## YSb3O9 (P2_1/m)
r2SCAN results
bulk modulus K: 155 GPa